First-principles data

r2SCAN+U run on Rb2NiRhF6 [I4/mmm] finished: electron mass m* in the basal (ab) plane = 1.9 mₑ
r2SCAN+rVV10 run on C₁₇H₁₇ClN₂O₃ [P-1] finished: m_e* at 5° from [1−11] = 8.4 mₑ, m_e* at 19° from [10−1] = 17 mₑ
r²SCAN run on Ca₂O₆SnZr [R3] finished: electron mass m* in the basal (ab) plane = 0.82 mₑ, m_e*[001] = 0.79 mₑ
r2SCAN+rVV10 run on CuPSe₅Ti [P-1] finished: electron m* (∥ a) = 0.62 mₑ, effective electron mass at 12° to the b* axis = 2.5 mₑ
r2SCAN+rVV10 run on BiGaAl2S6 [C2/c] finished: m_e*[001] = 0.51 mₑ, m_e* along b = 0.60 mₑ, m_e* (⊥ bc) = 3.9 mₑ
r2SCAN+rVV10 run on GeKSe₃Y [P2₁/m] finished: m_e* along b = 0.15 mₑ, electron m* at 4° relative to the a axis = 1.3 mₑ, m_e* at 4° from the ab-plane normal = 20 mₑ
r2SCAN+rVV10 run on Tl2TbBiS4 [P2/m] finished: m_e* at 3° from [101] = 0.18 mₑ, m_e* along b = 0.21 mₑ, m_e* at 8° from [10−1] = 0.81 mₑ
r²SCAN run on Cu₂Li₂S₄Zr [C2/m] finished: m_e* along b = 0.28 mₑ, m_e*[001] = 0.45 mₑ, m_e* (⊥ bc) = 3.5 mₑ